C₁₄H₁₆N₂OS in No. 4 | r2SCAN+rVV10 | mean Bader effective charge Q_B of C: 0.12 e | mean Bader effective charge Q_B of H: 0.04 e | mean Bader effective charge Q_B of O: -0.72 e | mean Bader effective charge Q_B of N: -0.94 e | mean Bader effective charge Q_B of S: 0.31 e
MgZnTe₂ (magnesium zinc telluride) in No. 122 | r2SCAN+rVV10 | magnitude of C_Q(Zn): 0.721 MHz | highest ν_NQR(Zn): 0.216 MHz | V_zz at the Te nucleus: -10.8 ×10²¹ V/m² | Te-site field-gradient asymmetry parameter: 0.95
CaCo₂P₂ (calcium cobalt phosphide) in No. 164 | r2SCAN meta-GGA | n(Co 3d) per atom summed over filled states: 8.0 | Co 3d-band center vs. E_F (occupied states): -2.07 eV | n(P 3p) per atom summed over filled states: 4.0 | P 3p-band center vs. E_F (occupied states): -4.25 eV
CsKCeF₆ (cesium potassium cerium fluoride) in No. 163 | r2SCAN meta-GGA | n(Ce 4f) per atom summed over filled states: 0.8 | mean energy of the filled cerium 4f states measured from the valence band edge: -0.62 eV | n(F 2p) per atom summed over filled states: 5.5 | mean energy of the filled fluorine 2p states measured from the valence band edge: -0.77 eV
Sc4Ru2CuAl in R-3m | r2SCAN meta-GGA | plasma frequency: 4.24 eV | rms Fermi velocity ⟨v_F²⟩^(1/2): 4.80 ×10⁵ m/s | product of electrical resistivity ρ and carrier mean free path λ: 13.9 ×10⁻¹⁶ Ω m² | lowest Drude plasma frequency: 3.98 eV | max. plasma freq.: 4.36 eV | figure of merit ρλ along the optimal transport axis: 13.1 ×10⁻¹⁶ Ω m²
RaNiH₆ (radium nickel hydride) in No. 166 | r2SCAN meta-GGA | electron effective mass m*: 0.51 m₀
Ca₂MgIr₄P₃ (calcium magnesium iridium phosphide) in No. 115 | r2SCAN meta-GGA | plasma frequency: 3.29 eV | rms Fermi velocity ⟨v_F²⟩^(1/2): 4.59 ×10⁵ m/s | product of electrical resistivity ρ and carrier mean free path λ: 22.9 ×10⁻¹⁶ Ω m² | lowest Drude plasma frequency: 3.22 eV | max. plasma freq.: 3.44 eV | figure of merit ρλ along the optimal transport axis: 21.4 ×10⁻¹⁶ Ω m²
Sr-Al compound SrAl₇ in No. 225 | r2SCAN meta-GGA | mean Bader atomic volume of strontium: 16.3 Å3 | mean Bader atomic volume of aluminum: 19.5 Å3
CsAuBr₂Cl in No. 139 | r2SCAN+rVV10 | magnitude of C_Q(Br): 416 MHz | highest ν_NQR(Br): 208 MHz | V_zz at the Cl nucleus: 19.6 ×10²¹ V/m² | Cl-site field-gradient asymmetry parameter: 0.00 | magnitude of C_Q(Cl): 38.8 MHz | highest ν_NQR(Cl): 19.4 MHz
Li₂PbPdCl₈ (lithium lead palladium chloride) in No. 2 | r2SCAN+rVV10 | mean energy of the filled chlorine 3p states measured from the valence band edge: -1.91 eV
MgMn₂S₄ (magnesium manganese sulfide) in No. 141 | r2SCAN meta-GGA | mean Bader effective charge Q_B of Mg: 1.68 e | mean Bader effective charge Q_B of Mn: 1.36 e | mean Bader effective charge Q_B of S: -1.10 e
Na₄SiO₄ in No. 2 | r2SCAN shifted to the HSE06 gap | long-wavelength index of refraction: 1.53 | optical dielectric constant: 2.34 | optical constant n at 589 nm: 1.55 | birefringence in the long-wavelength limit: 0.006 | birefringence at a wavelength of 589 nm: 0.007 | Abbe number V_d: 50 [lab value: refractive index 1.53 (at 589 nm)]
RbK3Pa2Se6 in C2/m | r2SCAN+rVV10 shifted to the HSE06 gap | theoretical absorption threshold measured from the band-gap energy: 0.07 eV | optical absorption edge at 10 μm⁻¹ (direct transitions only): 4.30 eV | direct optical absorption coefficient α at λ = 589 nm: 0.00 per μm | photovoltaic efficiency limit of a 0.5 μm film from direct optical transitions: 13.1 %
C₇H₁₁MnN₅O₇ in No. 2 | r2SCAN+rVV10 | E_form: -0.68 eV per atom
Na₂Cu₂HfSe₄ (sodium copper hafnium selenide) in No. 12 | r2SCAN meta-GGA | magnitude of C_Q(Cu): 7.93 MHz | highest ν_NQR(Cu): 4.09 MHz | V_zz at the Hf nucleus: -8.48 ×10²¹ V/m² | Hf-site field-gradient asymmetry parameter: 0.56 | magnitude of C_Q(Hf): 691 MHz | highest ν_NQR(Hf): 143 MHz
SrCrNiAs₂ (strontium chromium nickel arsenide) in No. 119 | r2SCAN meta-GGA | slope of ln(magnetic moment) vs. ln(volume): 1.07 | hydrostatic bulk modulus: 66.7 GPa